DFT results

Calculations on Ir<sub>4</sub>La<sub>5</sub>Ca [C2/m, No. 12] with r2SCAN yield a resistivity times mean free path along worst axis of 41.1 ×10⁻¹⁶ Ω m². Calculations on Ti4Sn2N [Pbam] with r2SCAN yield a resistivity times mean free path along worst axis of 30.1 ×10⁻¹⁶ Ω m². Calculations on RhHf [Pnma, No. 62] with r2SCAN yield a resistivity times mean free path along worst axis of 29.6 ×10⁻¹⁶ Ω m². Calculations on Co<sub>5</sub>Mn<sub>2</sub>V [I4/mmm, No. 139] with r2SCAN yield a resistivity times mean free path along worst axis of 16.1 ×10⁻¹⁶ Ω m² and a spin polarisation of current of 40 %. With r2SCAN, we obtain for InAgBa<sub>4</sub> [P4/mmm, No. 123] a resistivity times mean free path along worst axis of 133 ×10⁻¹⁶ Ω m² and a spin polarisation of current of 9 %. With r2SCAN, we obtain for Ag<sub>2</sub>CuSr<sub>2</sub> [C2/m, No. 12] a resistivity times mean free path along worst axis of 26.5 ×10⁻¹⁶ Ω m². With r2SCAN, we obtain for Fe<sub>2</sub>Eu<sub>2</sub>Ge<sub>2</sub>C [C2/m, No. 12] a resistivity times mean free path along worst axis of 53.6 ×10⁻¹⁶ Ω m² and a spin polarisation of current of 12 %. With r2SCAN+U+rVV10, we obtain for CsBaMn2I8 [P-3] a resistivity times mean free path along worst axis of 936 ×10⁻¹⁶ Ω m² and a spin polarisation of current of 100 %. With r2SCAN, we obtain for TiNi<sub>4</sub>S<sub>4</sub> [I-42m, No. 121] a resistivity times mean free path along worst axis of 30.2 ×10⁻¹⁶ Ω m². Calculations on AgIr<sub>4</sub>B<sub>3</sub> [Pmmm, No. 47] with r2SCAN yield a resistivity times mean free path along worst axis of 62.8 ×10⁻¹⁶ Ω m². Calculations on Fe<sub>8</sub>ScY<sub>3</sub> [R3m, No. 160] with r2SCAN yield a resistivity times mean free path along worst axis of 17.1 ×10⁻¹⁶ Ω m² and a spin polarisation of current of 56 %. Calculations on PtIr<sub>2</sub>Nb [P4/mmm, No. 123] with r2SCAN yield a resistivity times mean free path along worst axis of 11.3 ×10⁻¹⁶ Ω m². With r2SCAN, we obtain for Cu<sub>2</sub>AgO<sub>4</sub> [I4<sub>1</sub>/a, No. 88] a resistivity times mean free path along worst axis of 42.2 ×10⁻¹⁶ Ω m². With r2SCAN, we obtain for Ce2Ir3Si5 [Ibam] a resistivity times mean free path along worst axis of 91.7 ×10⁻¹⁶ Ω m². Calculations on Al<sub>3</sub>V<sub>4</sub>Zr<sub>2</sub>N<sub>3</sub> [C2/c, No. 15] with r2SCAN yield a resistivity times mean free path along worst axis of 61.4 ×10⁻¹⁶ Ω m². With r2SCAN, we obtain for PdNiMg<sub>2</sub>As<sub>2</sub> [Ibam, No. 72] a resistivity times mean free path along worst axis of 36.3 ×10⁻¹⁶ Ω m². Calculations on PdRhZr<sub>2</sub> [Amm2, No. 38] with r2SCAN yield a resistivity times mean free path along worst axis of 14.9 ×10⁻¹⁶ Ω m². Calculations on RuNi<sub>5</sub>Sc<sub>6</sub> [Cmmm, No. 65] with r2SCAN yield a resistivity times mean free path along worst axis of 12.3 ×10⁻¹⁶ Ω m². Calculations on Zn<sub>4</sub>Ca<sub>3</sub>Si<sub>4</sub> [Immm, No. 71] with r2SCAN yield a resistivity times mean free path along worst axis of 143 ×10⁻¹⁶ Ω m². Calculations on CuMg<sub>2</sub>N [Cmcm, No. 63] with r2SCAN yield a resistivity times mean free path along worst axis of 84.2 ×10⁻¹⁶ Ω m². Calculations on Mn<sub>2</sub>C [P-31m, No. 162] with r2SCAN yield a resistivity times mean free path along worst axis of 17.3 ×10⁻¹⁶ Ω m² and a spin polarisation of current of 55 %. Calculations on AuCuTa<sub>2</sub> [Pmm2, No. 25] with r2SCAN yield a resistivity times mean free path along worst axis of 23.4 ×10⁻¹⁶ Ω m². With r2SCAN, we obtain for CaCoPt2Si2 [Cmmm] a resistivity times mean free path along worst axis of 28.6 ×10⁻¹⁶ Ω m². With r2SCAN, we obtain for B35 iron monogermanide a resistivity times mean free path along worst axis of 31.6 ×10⁻¹⁶ Ω m².